{"compound": "clean Cu(111)", "system": "reaction [C6H13S]* + Ru(tmm)(CO)3 → [C6H13S]Ru(tmm)(CO)2* + CO (Ru(tmm)(CO)3 = tricarbonyl(trimethylenemethane)ruthenium) at a full inhibitor layer of hexanethiol (bound by HexSH → C6H13S* + ½ H2; 6.1 per nm²), 1.48 nm² surface unit cell", "method": "rev-vdW-DF2//r²SCAN+rVV10", "remark": "not checked against measurements; a structure isn't fully relaxed; from a constrained structure, not a true saddle; its electronic state is in doubt", "energy of the transition state with respect to the separated reactants [eV]": 9.40, "surface reaction barrier starting from the adsorbed state [eV]": 9.62}
{"compound": "S substituting for Ni at the coincidence interface of NiAl(110) with Si-terminated 3C-SiC(111)", "system": "most stable site, one solute atom per 1.16 nm², matched at 10:14 surface cells, rotated by 10.9°, SiC strained by 1.4% and -0.6%", "method": "r2SCAN", "remark": "an idealized interface, with no sites tried inside the SiC", "Voronoi cell volume of the S solute [Å³]": 15.1}
{"compound": "the gas-phase ion-pair formation e⁻ + TaClBr4 → TaClBr3⁺ + Br⁻ + e⁻", "method": "B2GP-PLYP-D3(BJ)//ωB97X-D3(BJ)", "remark": "not checked against measurements", "0 K thermochemical threshold energy [eV]": 6.61}
{"compound": "interstitial H in amorphous In-Ga-Zn-O with an In:Ga:Zn atomic ratio of 1:4:1", "system": "174-atom model no. 5", "method": "r²SCAN + transition-state theory", "remark": "a learned potential made the glass; the activation energy is too high, to judge by measurements", "Ea(D) of the defect (q = +1, 100–400 °C) [eV]": 1.53, "log10 of the Arrhenius prefactor of the diffusivity in cm²/s for charge +1 between 100 and 400 °C": -0.5}